[HSE06+D3] indium aluminum sulfide InAlS₃ (Cmc2₁, #36), two-dimensional (2D) nanosheet, 3-layer slab: ionization potential (IP) = 7.55 eV